r2SCAN+rVV10 run on one H2O molecule on free-standing monolayer h-BN with a triangular nine-atom hole (six B and three N) whose 9 rim atoms each carry one H, at the top of the permeation barrier (remark: the top lies outside the opening, and another way may avoid it) finished: harmonic wavenumber of the guest with the sheet held still (highest mode) = 3896 cm-1, harmonic wavenumber of the guest with the sheet held still (2nd highest mode) = 3791 cm-1, harmonic wavenumber of the guest with the sheet held still (3rd highest mode) = 1625 cm-1, harmonic wavenumber of the guest with the sheet held still (4th highest mode) = 222 cm-1, harmonic wavenumber of the guest with the sheet held still (5th highest mode) = 178 cm-1, harmonic wavenumber of the guest with the sheet held still (6th highest mode) = 106 cm-1
r2SCAN+rVV10 run on single H2S molecule on a pristine freestanding hexagonal SiO2 bilayer, at the top of the permeation barrier finished: harmonic wavenumber of the guest with the sheet held still (7th highest mode) = 287 cm-1, harmonic wavenumber of the guest with the sheet held still (8th highest mode) = 271 cm-1, imaginary wavenumber along the path with the sheet held still = 171 cm-1
r2SCAN+rVV10 run on one He atom on free-standing graphene with a Stone-Wales defect, at the top of the permeation barrier finished: harmonic wavenumber of the guest with the sheet held still (highest mode) = 1604 cm-1, harmonic wavenumber of the guest with the sheet held still (2nd highest mode) = 1347 cm-1, imaginary wavenumber along the path with the sheet held still = 777 cm-1
r2SCAN+rVV10 run on single H2S molecule on freestanding graphene with a pore formed by removing one six-carbon ring and substituting O for the 6 edge atoms, at the top of the permeation barrier finished: harmonic wavenumber of the guest with the sheet held still (7th highest mode) = 123 cm-1, imaginary wavenumber along the path with the sheet held still = 132 cm-1